Computed values

r²SCAN with HSE06 band edges run on yavapaiite-type BaGe(PO4)2, As(Ge) center finished: zero phonon line (electron capture at charge 0) = 3.27 eV, relaxation energy (electron capture at charge 0) = 1.63 eV, mean phonon energy (electron capture at charge 0) = 91 meV, emission peak if radiative (electron capture at charge 0) = 1.64 eV, emission width at 300 K (electron capture at charge 0) = 0.93 eV
r²SCAN with HSE06 band edges run on Ba2Nb2O7 (Cmc21, orthorhombic), Ti(Nb) center, site 4a at 0 0.44 0.99 (remark: further charges may be stable) finished: transition level above valence band (+2/-1) = 1.05 eV, transition level below conduction band (+2/-1) = 3.21 eV
r²SCAN+SOC run on VCrFe2 (Cmm2, orthorhombic) finished: magnetic anisotropy constant = 0.38 MJ/m³, magnetic anisotropy energy = 0.055 meV per magnetic atom
r2SCAN meta-GGA run on CsZn2(BO3)Cl2 (R32, rhombohedral), at 300 K finished: lattice thermal conductivity = 0.94 W/(m K), isotopically pure lattice thermal conductivity = 0.95 W/(m K), lattice thermal conductivity in 100 nm grains = 0.86 W/(m K), lattice thermal diffusivity = 0.67 mm²/s, heat capacity weighted anharmonic linewidth percent of frequency = 4.7